Calculated properties

crystal & space group & case & theory & result \\
\hline
beta-Ga$_2$O$_3$ & - & Li replacing Ga next to Zr replacing Ga, charge +1, spin 1, on the Ga site with 4 O at a mean 1.84 Å and the Ga site with 6 O at a mean 2.00 Å, about C1 symmetry, nucleus: Li with 4 O at 1.82 to 1.95 Å, part of the defect, 1.95 Å from the atom with the most spin & DD-PBE0 on HSE06 geometries & ⁷Li isotropic hyperfine coupling constant -3.17 MHz; ⁷Li dipolar hyperfine coupling T (A∥ = a$_{iso}$ + 2T) -1.61 MHz; quadrupole coupling constant χ(⁷Li) 0.17 MHz; ∫(ρ↑ − ρ↓) dV over the atom's Voronoi cell -0.004 electrons \\
alpha-quartz SiO2 & P3221 & Mg on Si's site next to interstitial Li, charge 0, spin 1/2, about C1 symmetry, nucleus: Li with 4 O at 1.87 to 2.07 Å and 1 Mg at 2.60 Å, part of the defect, 4.0 Å from the atom with the most spin & DD-PBE0 on HSE06 geometries & ⁷Li isotropic hyperfine coupling constant -0.10 MHz; ⁷Li dipolar hyperfine coupling T (A∥ = a$_{iso}$ + 2T) 0.43 MHz; quadrupole coupling constant χ(⁷Li) -0.18 MHz; ∫(ρ↑ − ρ↓) dV over the atom's Voronoi cell 0.000 electrons \\
AlN & - & Li replacing Al, charge +1, spin 3/2, about C3v symmetry, nucleus: Li with 4 N at 2.01 to 2.10 Å, part of the defect, 2.09 Å from the atom with the most spin & HSE06 & ⁷Li isotropic hyperfine coupling constant -1.99 MHz; ⁷Li dipolar hyperfine coupling T (A∥ = a$_{iso}$ + 2T) -1.08 MHz; quadrupole coupling constant χ(⁷Li) 0.15 MHz; ∫(ρ↑ − ρ↓) dV over the atom's Voronoi cell 0.129 electrons; PAW-sphere s spin population of the atom -0.001 electrons; p-orbital spin population in the atom's PAW sphere 0.019 electrons \\
MgO & - & B replacing Mg next to Li replacing Mg, charge -1, spin 1/2, about Cs symmetry, nucleus: Li with 6 O at 2.06 to 2.18 Å and 1 B at 2.50 Å, part of the defect, 2.5 Å from the atom with the most spin & PBEsol on HSE06 geometries & ⁷Li isotropic hyperfine coupling constant 5.28 MHz; ⁷Li dipolar hyperfine coupling T (A∥ = a$_{iso}$ + 2T) 0.68 MHz; quadrupole coupling constant χ(⁷Li) 0.01 MHz; ∫(ρ↑ − ρ↓) dV over the atom's Voronoi cell 0.005 electrons \\